{"formula": "rhombohedral Zr2BN(10-14) surface", "sg": "R-3m", "xc": "r2SCAN", "surface energy [J/m2]": 1.59}
{"formula": "tetragonal Ti2CrB2", "sg": "P4/mbm", "xc": "r2SCAN", "bulk modulus [GPa]": 209}
{"formula": "Fe3AlSi2", "sg": "P-3m1", "case": "(11-20) surface, no spin", "xc": "r2SCAN", "surface energy [J/m2]": 2.47}
{"formula": "monoclinic Fe3Ni8", "sg": "C2/m", "xc": "r2SCAN", "energy of the cheapest swap of two unlike atoms [eV]": 0.15}
{"formula": "monoclinic Pd4Pt3", "sg": "C2/m", "xc": "r2SCAN", "shear modulus [GPa]": 49, "Young's modulus [GPa]": 136}
{"formula": "TmZnAlGe2", "sg": "P3m1", "case": "(10-11) surface, slab: large", "xc": "BEEF-vdW, on RPBE's structures", "adsorption energy of H by BEEF-vdW [eV]": -0.047, "adsorption energy of CO by BEEF-vdW [eV]": -0.63, "adsorption energy of H less that of CO by BEEF-vdW [eV]": 0.58}
{"formula": "orthorhombic K2AuP", "sg": "Cmcm", "xc": "r2SCAN+rVV10", "density [g/cm³]": 4.68, "energy above competing phases [meV/atom]": -64, "cohesive energy [eV/atom]": 2.88}
{"formula": "CuHg2AlTe4", "sg": "I-42m", "xc": "HSE06", "theoretical band gap [eV]": 0.93}
{"formula": "LiBiS2", "sg": "R-3m", "xc": "DD-RSH-CAM with spin-orbit coupling", "theoretical band gap [eV]": 1.39}
{"formula": "CaSe3", "sg": "P-421m", "xc": "HSE06", "theoretical least direct gap [eV]": 2.05, "theoretical band gap with spin-orbit coupling [eV]": 1.82}
{"formula": "Ag2CuAsO4", "sg": "P1", "xc": "r2SCAN", "bulk modulus [GPa]": 77}
{"formula": "LaBO3", "sg": "Pnma", "xc": "HSE06, of the electrons alone, at long wavelengths", "birefringence": 0.091, "refractive index": 1.842, "experiment": "refractive index = 1.882 (at 589 nm, greatest principal value)"}
{"formula": "hexagonal FeBi", "sg": "P6_3/mmc", "xc": "r2SCAN", "magnetic moment [μB/atom]": 1.36}
{"formula": "monoclinic Sc3FeGe3", "sg": "C2/m", "xc": "r2SCAN", "magnetic moment [μB/atom]": 0.00}
{"formula": "V11Ge8", "sg": "Pnma", "case": "(100) surface", "xc": "r2SCAN", "surface energy [J/m2]": 1.91}
{"formula": "monoclinic Na2MgHfO4", "sg": "P2/m", "case": "neutral O-site vacancy (VO)", "xc": "r2SCAN", "change of the net moment by a vacancy [μB]": 0.00}
{"formula": "NbNiB2", "sg": "Pnma", "case": "(001) surface, no spin", "xc": "r2SCAN", "work function [eV]": 4.70}
{"formula": "tetragonal CaZn15Be16Te32(111) surface", "sg": "I-4m2", "xc": "r2SCAN", "surface energy [J/m2]": 0.33}
{"formula": "tetragonal Y2Rh", "sg": "I4/mcm", "xc": "r2SCAN", "volume [Å³/atom]": 24.7}
{"formula": "rhombohedral GaGeSe", "sg": "R-3m", "xc": "QSGW with the vertex", "band gap by QSGW with the vertex [eV]": 1.40, "least direct gap by QSGW with the vertex [eV]": 1.40}
{"formula": "Zr5CrSb2", "sg": "I4/mcm", "xc": "r2SCAN", "magnetic moment [μB/atom]": 0.00}
{"formula": "tetragonal Sc4RuCu3", "sg": "P4/mmm", "xc": "r2SCAN", "shear modulus [GPa]": 47, "Young's modulus [GPa]": 123}
{"formula": "monoclinic Li3PaSe4", "sg": "P2/c", "xc": "an optimally tuned hybrid (PBE-based, with a spin-orbit correction)", "theoretical excess of the least direct gap over the band gap, by the optimally tuned hybrid [eV]": 0.04}
{"formula": "orthorhombic strontium zirconium selenide (SrZrSe3)", "sg": "Pnma", "xc": "HSE06+D3", "magnetic moment [μB/atom]": 0.00}